Compound	Symmetry	Case	Method	Remark	CBM effective mass [m₀]
CdWN2	P63/mmc	on the lattice of ZnWN2	TASK	doubtful	0.36